Computed values

Formula & Space group & Case & Method & E$_{vac}$ − E$_{VBM}$ [eV] \\
\hline
Zn$_{4}$CdSe$_{3}$Te$_{2}$(11-20) slab & #160 & film thickness 6.2 Å & DFT-PBEsol & 5.49 \\